Calculated properties

[r2SCAN] Y3Ni2Sn7 [Cmmm]: electrons per atom (filled shells, Y 4d) = 2.2, band centre from the Fermi level (filled shells, Y 4d) = -2.49 eV, electrons per atom (filled shells, Ni 3d) = 9.0, band centre from the Fermi level (filled shells, Ni 3d) = -2.35 eV, electrons per atom (filled shells, Sn 5s) = 1.4, band centre from the Fermi level (filled shells, Sn 5s) = -7.74 eV
[r2SCAN] copper zinc telluride (Cu3ZnTe4) [P-43m]: electrons per atom (filled shells, Cu 3d) = 9.7, band centre from the Fermi level (filled shells, Cu 3d) = -2.74 eV, electrons per atom (filled shells, Zn 3d) = 10, band centre from the Fermi level (filled shells, Zn 3d) = -7.30 eV, electrons per atom (filled shells, Te 5s) = 1.9, band centre from the Fermi level (filled shells, Te 5s) = -11.23 eV